Computed values

SiMe3Cl adsorbed on AlN(0001), with NH2 on three in four of the top Al atoms and NH3 on the rest, coverage 1.00 per nm², intact by RPBE-D3//r²SCAN+rVV10 (remark: not checked against measurements; the slab has an unscreened polarization field) -> ΔE_ads (negative means binding) -0.42 eV
adsorbed O atom on the bare (111) surface of gold, 0.86 adsorbates per nm² by vdW-DF2 (remark: the same calculation in r2SCAN+rVV10 missed its lab check; the real surface's reconstruction is left out) -> ΔE_ads (negative means binding) -3.15 eV, ΔE_ads relative to ½ O2(g) -0.45 eV
SiMe3Cl adsorbed on β-Si3N4(0001) with 6.0 OH and 6.0 NH per nm², molecular adsorbate, areal density 0.67 nm⁻² by rev-vdW-DF2//r²SCAN+rVV10 (remark: not checked against measurements; the surface is metastable, as it has a lower form) -> ΔE_ads (negative means binding) -0.40 eV
HBr adsorbate on a Si/Ti-terminated (131) slab of C54-type TiSi2 (bulk axes a < b < c) by RPBE//rev-vdW-DF2 (remark: the same calculation in rev-vdW-DF2 missed its lab check; some starts fell apart, so it may be short-lived) -> binding energy to the surface (negative if bound) 0.24 eV
SiMe3(OEt) adsorbed on dried amorphous SiO2, with strained, exposed Si and 1.4 free OH per nm², molecular adsorbate, areal density 0.69 nm⁻² by ωB97M-V//r²SCAN+rVV10 (remark: the same calculation in r2SCAN+rVV10 missed its lab check; one small patch, and a learned potential made the glass; the surface is metastable, as it has a lower form) -> ΔE_ads (negative means binding) -1.66 eV
tBuCOOH adsorbed on 4H-SiC(0001), with one OH on each top Si atom, molecular adsorbate, areal density 1.02 nm⁻² by RPBE-D3//r²SCAN+rVV10 (remark: not checked against measurements; an idealized termination) -> ΔE_ads (negative means binding) -0.58 eV
EtOH adsorbed on bare anatase TiO2(101), molecular adsorbate, areal density 0.86 nm⁻² by RPA+rSE@PBEsol//r²SCAN+rVV10 (remark: this method missed its lab check) -> ΔE_ads (negative means binding) -1.40 eV
atomic H adsorbed on bare InP(110), coverage 0.68 per nm² by rev-vdW-DF2//r²SCAN+rVV10 (remark: the same calculation in r2SCAN+rVV10 missed its lab check) -> ΔE_ads (negative means binding) -2.16 eV, ΔE_ads relative to ½ H2(g) 0.27 eV
Rh(EtCp)(cod) adsorbed on Rh(111) precovered with 1.3 (EtCp) per nm², 1.57 nm² cell, cod: 1,5-cyclooctadiene by r²SCAN+rVV10//rev-vdW-DF2 (remark: the same calculation in rev-vdW-DF2 missed its lab check on clean surfaces; the slab's lower magnetic state isn't used) -> binding energy to the surface (negative if bound) -1.59 eV, adsorption energy relative to that on the clean surface (positive = destabilized) 0.37 eV
(benzene)(1,3-cyclohexadiene)ruthenium adsorbed on hydroxylated monoclinic HfO2(-111), with 2.3 terminal OH and 2.3 bridging OH per nm², molecular adsorbate, areal density 0.76 nm⁻² by RPBE-D3//r²SCAN+rVV10 (remark: not checked against measurements) -> ΔE_ads (negative means binding) -0.85 eV
WCl6 adsorbed on Si(100)-(2×1), with one Cl on each dimer atom, coverage 0.85 per nm², intact by RPBE-D3//r²SCAN+rVV10 (remark: not checked against measurements) -> ΔE_ads (negative means binding) -0.32 eV
Mo(N(CH3)2)4 adsorbed on Mo(110) precovered with 1.7 N(CH3)2 per nm², 1.75 nm² cell by r²SCAN+rVV10//rev-vdW-DF2 (remark: the same calculation in rev-vdW-DF2 missed its lab check on clean surfaces) -> binding energy to the surface (negative if bound) -3.98 eV